Computed values

r2SCAN gives Cu7Ag [Cmmm] (remark: metallic, and in good metals electrons carry most of the heat) a Pugh's ratio B/G of 3.32, a speed of longitudinal sound waves of 4.77 km/s, a sound velocity vT (shear mode) of 2.21 km/s, an average acoustic velocity of 2.49 km/s, a Debye temperature TD of 322 K and a theoretical minimum κL of 0.96 W/(m K).

r2SCAN predicts that TaCuAu2 [#99] has an E_f of -0.01 eV per atom.

r²SCAN+rVV10 predicts that O'-form phosphoric anhydride has a stiffness coefficient c11 of 72.7 GPa, a stiffness coefficient c12 of 28.7 GPa, a stiffness coefficient c13 of 2.7 GPa, a stiffness coefficient c22 of 270 GPa, a stiffness coefficient c23 of 30.6 GPa and a stiffness coefficient c33 of 75.1 GPa.

r2SCAN gives SiO2 [I-42d] an energy offset between the first and second valence bands of 0.00 eV.

r2SCAN gives Cu2HgF8 [#124] an E_above_hull of 82 meV atom⁻¹, an E_coh per atom of 2.96 eV per atom, a crystallographic density Dx of 5.36 g/cc and a formation energy per atom including spin-orbit coupling of -1.563 eV per atom.

r2SCAN predicts that SnNbF6 [#12] has an average QTAIM charge of Sn of 1.74 e, an average QTAIM charge of Nb of 2.74 e and an average QTAIM charge of F of -0.75 e.

HSE06 predicts that WP4 [C2/c] has a calculated band gap of 0.00 eV.

r2SCAN predicts that Ca2Cu3Ge [P63/mmc] has a ⟨V_Bader⟩(Ca) of 13.5 Å3, a ⟨V_Bader⟩(Cu) of 18.2 Å3 and a ⟨V_Bader⟩(Ge) of 23.0 Å3.

r2SCAN predicts that Ti2PtN [#63] has a partial DOS of Ti 3d states at EF per eV and Ti atom of 0.67, a partial DOS of Pt 5d states at EF per eV and Pt atom of 0.17 and a partial DOS of N 2p states at EF per eV and N atom of 0.043.

r²SCAN+rVV10 shifted to the HSE06 gap predicts that Rb2Tl2S3 [#12] has a refractive index at 589 nm for light polarized at 53° to a of 1.52, a refractive index (589 nm, 29° from c) of 2.36 and an index of refraction for b-polarized light (589 nm) of 2.49.

r2SCAN gives BaIrGe2 [Cmcm] a plasma energy ħω_p of 4.00 eV, a Fermi-surface rms average of vF of 6.08 ×10⁵ m/s, a ρ0 × λ of 19.6 ×10⁻¹⁶ Ω m², a plasma frequency along the direction where it is lowest of 2.47 eV, an ωp,max of 5.14 eV and a resistivity scaling figure of merit ρλ for the best axis of 12.1 ×10⁻¹⁶ Ω m².

r²SCAN + SOC gives C2H6O2N4 [P21/c] a hole-band spin splitting of 0.00 meV, a spin-splitting parameter α of the valence band of 0.00 eV Å, a CB spin splitting of 0.00 meV and a conduction-band spin-splitting coefficient α of 0.00 eV Å.